| formula | symmetry | method | remark | total magnetic moment per atom [Bohr magnetons per atom] |
|---|---|---|---|---|
| Ba2CuWO6 | I4/mmm | r²SCAN | - | 0.00 |
| Zr2PtAl3 | P63/mmc | r²SCAN | - | 0.00 |
| Zr2Fe2Co15 | R-3m | r²SCAN | - | 1.54 |
| Rh5Ga2Al | Pbam | r²SCAN | - | 0.00 |
| ZnSb2Te4 | R-3m | r²SCAN+D4 | - | 0.00 |
| CeCu2Si | Cmcm | r²SCAN | - | 0.00 |
| Cu8Si | Cmcm | r²SCAN | - | 0.00 |
| Na3Sr2TaO6 | C2/m | r²SCAN | - | 0.00 |
| Y7Sc24NbO48 | R-3 | r²SCAN | the magnetic order is undecided | 0.03 |
| Pb5TeS4 | R-3m | r²SCAN+rVV10 | - | 0.00 |
| A15 Nb3Si | Pm-3n | GGA-PBEsol | - | 0.00 |
| Y11TaF36 | C2 | r²SCAN | the magnetic order is undecided | 0.04 |
| cubic Na3PSe4 | I-43m | r²SCAN+rVV10 | - | 0.00 |
| Mn2Al2As | C2/m | r²SCAN | - | 0.00 |
| GeSi2Se6 | Fdd2 | r²SCAN+rVV10 | - | 0.00 |
| Ce2Cu2Zn | C2/m | r²SCAN | the magnetic order is undecided | 0.45 |
| TaNbW | Fmm2 | r²SCAN | - | 0.00 |
| CoRu6Al | P4/mmm | r²SCAN | - | 0.00 |
| Li5Nb7S14 | C2/c | r²SCAN | - | 0.00 |
| Na6CuGe2 | R-3m | r²SCAN | - | 0.00 |
| Ti(NO3)4 | P21/c | r²SCAN+rVV10 | - | 0.00 |
| Li4Ca3Si2N6 | C2/m | r²SCAN | - | 0.00 |
| Mn2ScO4 | Imma | r²SCAN | - | 0.00 |
| Y2Ni | C2/m | r²SCAN | the magnetic order is undecided | 0.18 |
| LiLa2FeO6 | R-3 | r²SCAN+U | - | 0.00 |
| Sc24In7AsS48 | R3 | r²SCANh | - | 0.00 |
| orthorhombic HoMnO3 | - | r²SCAN+rVV10 | 4f moments left out | 0.00 |
| CsDySiS4 | P212121 | r²SCAN | 4f moments left out | 0.00 |
| IrO3 | R-3c | r²SCAN | - | 0.00 |
| BaIrGa3 | Imma | r²SCAN+rVV10 | - | 0.00 |
| Ca3Pd2Zn9 | Immm | r²SCAN | - | 0.00 |
| Zr8Nb7PdC16 | P-1 | r²SCAN | - | 0.00 |